Q: What does AM05 give for a neutral Hf vacancy in HfSnS2 (R-3m) (36-atom cell)?
A: The near-Fermi-level density of states (DOS, window half-width ≈ 0.4 eV) is 0.334 states/eV per atom.

Task: estimate the PBEsol result for the V<sub>Pt</sub> (q = 0) defect (next to 4 Ge) in GeNbPt (P2<sub>1</sub>/m, No. 11) (supercell of 36 atoms).
Answer: near-Fermi-level density of states (DOS, window half-width ≈ 0.4 eV) 0.609 states/eV per atom

Q: What does TASK give for the Pb<sub>Ga</sub> defect (site 2 of 3) in Ga<sub>3</sub>In<sub>2</sub>N<sub>6</sub>Sc (P3m1, No. 156) (Pb doping level: 8.33%)?
A: The calculated E<sub>gap</sub> (HOMO-LUMO) is 0.000 eV.

Q: What does PET-OMat-S (machine-learned potential) give for the Cl<sub>S</sub> defect in PS<sub>2</sub>Zr<sub>2</sub> (R-3m, No. 166) (on 1 of 14 sublattice sites) (remark: doubtful: it includes the strain energy of another functional's geometry)?
A: The substitutional energy is -0.59 eV.

Task: estimate the LDA result for the (010) surface plane of Ag<sub>4</sub>Au<sub>3</sub> (Immm, No. 71) (10.2 Å thick film) (remark: doubtful: it includes the strain energy of another functional's geometry).
Answer: γ<sub>surf</sub> 1.58 J/m²

Q: What does LDA give for the (010) surface of AgInSTe (Cc) (4.3 Å film) (remark: doubtful: it includes the strain energy of another functional's geometry)?
A: The γ<sub>surf</sub> is 0.40 J/m².

Q: What does HSE06+D3(BJ) give for the V<sub>Sn</sub> (q = 0) defect (next to 3 S and 3 Se) in S<sub>6</sub>Se<sub>2</sub>Sn<sub>3</sub>Ti (P-3m1, No. 164) (supercell of 36 atoms)?
A: The calculated largest E<sub>g</sub> near the Fermi energy is 1.269 eV and the calculated E<sub>gap</sub> (HOMO-LUMO) is 1.269 eV.

Task: estimate the r2SCAN result for the Te<sub>Bi</sub> (q = 0) defect in a sheet of BiSbTe<sub>3</sub> (supercell of 20 atoms) (remark: doubtful).
Answer: workfunction 4.87 eV

Q: What does LDA give for Cu<sub>2</sub>RhSc (I4/mmm, No. 139)?
A: The lowest zone-centre optic mode frequency (negative when imaginary) is 158.0 1/cm.

Q: What does PBEsol+DMFT give for the Hg<sub>Al</sub> defect in Heusler AlCo<sub>2</sub>Ta (on 1 of 8 sublattice sites)?
A: The max. long-lived d moment (PM state) is 0.482 μB and the largest instantaneous d-shell magnetic moment is 1.456 μB.

Task: estimate the vdW-DF-cx result for Co<sub>2</sub>Cu<sub>3</sub>Ni (P3m1, No. 156).
Answer: near-Fermi-level density of states (DOS, window half-width ≈ 0.2 eV) 0.937 states/eV per atom, electron spin polarization in an energy window around E<sub>F</sub> -62.93 % and largest on-site spin moment 1.568 μB

Q: What does SevenNet-0 (machine-learned potential) give for the V<sub>Si</sub> (q = 0) defect in NbSi<sub>2</sub>Ti<sub>2</sub> (P4/mbm, No. 127) (30-atom supercell, referenced to the pure elements)?
A: The ΔE<sub>f</sub> is 2.81 eV.

Task: estimate the rVV10 result for an isolated sheet of NbS<sub>4</sub>Te<sub>2</sub>W<sub>2</sub> (Cm, No. 8) (thickness 1 layer).
Answer: workfunction 5.42 eV

Q: What does PBEsol give for the (001) surface of Au2Ga5 (C2/c) (12.3 Å film)?
A: The workfunction is 4.36 eV.

Q: What does HLE17 give for BaF<sub>6</sub>InV (P3m1, No. 156)?
A: The calculated E<sub>gap</sub> (HOMO-LUMO) is 0.000 eV.

Q: What does HSE12s give for AlCTaZr (Imm2, No. 44) (remark: doubtful: it includes the strain energy of another functional's geometry)?
A: The ΔH<sub>mix</sub> relative to Ta<sub>2</sub>AlC (P63/mmc) and Zr<sub>2</sub>AlC (P63/mmc) is -9.350 meV atom⁻¹.